{"compound": "NiSeS", "space_group": "P213", "method": "HSE06", "average DOS within approximately ±0.4 eV of the Fermi level [states/eV per atom]": 0.525}
{"compound": "CrRuIrGa", "space_group": "F-43m", "method": "r²SCAN", "remark": "not the ground state", "lowest optical phonon frequency at Γ (imaginary shown as negative) [cm-1]": 196.1}
{"compound": "ordered Ta0.75Nb0.25Co3", "space_group": "Im-3m", "method": "r²SCAN", "formation energy per atom [eV/atom]": -0.1}
{"compound": "Zr2TaWSi2", "space_group": "Pmn2_1", "method": "TM", "average DOS within approximately ±0.4 eV of the Fermi level [states/eV per atom]": 0.302}
{"compound": "Mn2Au3Al", "space_group": "P4mm", "system": "(110) facet, 4.8-Å-thick slab", "method": "HSE06", "total magnetic moment per atom [μB per atom]": 1.5}
{"compound": "Ag2CdSiSeTe3", "space_group": "Cm", "system": "neutral Si vacancy, 32-atom cell", "method": "LDA", "calculated highest occupied to lowest unoccupied eigenvalue gap [eV]": 0.000}
{"compound": "Ru2IrCo", "space_group": "P-6m2", "system": "(11-20) facet, 5.3-Å-thick slab", "method": "HSEsol", "calculated VBM–CBM gap [eV]": 0.0}
{"compound": "Ru2ZnAl3", "space_group": "P4/mmm", "system": "(101) facet, 11.7-Å-thick slab", "method": "PET-MAD-S 1.6 (machine-learned potential)", "surface energy γ [J m⁻²]": 2.5}